A cobalt-on-silver substitution (Co_Ag) (site 2 of 3) in Ag4SiSe4 (#8) (on 1 of 16 sublattice sites) was studied in HSE12s, where its theoretical largest spacing between adjacent energy levels near the Fermi level equals 0.448 eV, its theoretical energy gap between occupied and unoccupied states equals 0.448 eV, its net spin magnetisation per cell equals 2 μ_B and its largest on-site spin moment equals 2.059 μ_B.
Within SG4, Sr2Ga3 (100) (#43) (slab thickness = 13.0 Å) is found to have a vacuum work function of 2.5 eV.
A magnesium-on-manganese substitution (Mg_Mn) in Mn4Ir7Ge6 (#229) (on 1 of 8 sublattice sites) was studied in PBEsol (remark: not the ground state), where its density of states within about 0.4 eV of the Fermi energy equals 0.583 states/eV per atom, its spin polarisation of the electronic states near the Fermi level equals 17.33 %, its net spin magnetisation per cell equals 29.32 μ_B and its largest on-site spin moment equals 3.835 μ_B.
Within PET-OMat-S (machine-learned potential), Sc3FeGa3Sn2 (#189) is found to have a c44 of 58.02 GPa, a VRH Poisson's ratio of 0.288, a speed of sound (longitudinal, polycrystalline) of 4.518 km/s, a shear sound speed (polycrystalline) of 2.465 km/s and a ΘD (elastic) of 303.9 K.
Within PBEsol, Rh5Pt2 (#139) is found to have a density of states within about 0.2 eV of the Fermi energy of 1.448 states/eV per atom, a modulus of rigidity (Hill average) of 140.5 GPa, a Young's modulus (Voigt–Reuss–Hill average) of 363.5 GPa, a c11 of 523.3 GPa, a c12 of 146.4 GPa and a c13 of 216.8 GPa.
K3TiTa2O9 (#164) was studied in r2SCAN, where its lattice parameter a equals 5.616 angstrom and its unit-cell edge length c equals 6.880 angstrom.
Ti substituting for Sc in K3ScCl6 (R-3) (1 in 4) was studied in LDA (remark: doubtful: it includes the strain energy of another functional's geometry), where its substitutional energy equals 2.5 eV.
An aluminum-on-lead substitution (Al_Pb) (site 1 of 8) in Pb8S3Se3Te2 (#6) (on 1 of 16 sublattice sites) was studied in LDA, where its substitutional energy equals 0.1 eV.
The (010) surface of Zr6FeCo5 (Cmmm) (20.0 Å film) was studied in HISS, where its density of states within about 0.2 eV of the Fermi energy equals 0.376 states/eV per atom, its spin polarisation of the electronic states near the Fermi level equals 26.46 % and its largest on-site spin moment equals 2.226 μ_B.
Within r2SCAN, La substituting for Sr in cubic perovskite SrFeO3 (Pm-3m) (1 in 7) is found to have a density of states within about 0.4 eV of the Fermi energy of 0.183 states/eV per atom, a spin polarisation of the electronic states near the Fermi level of 1.91 %, a net spin magnetisation per cell of 27.81 μ_B and a largest on-site spin moment of 3.352 μ_B.
ScCoFeGe2 (100) (#119) (slab thickness = 5.8 Å) was studied in r2SCAN (remark: doubtful: the cell isn't fully relaxed), where its vacuum work function equals 4.2 eV.
Within HSE12s, Zr4SnPN2 (#187) is found to have a theoretical electronic band gap of 0.0 eV.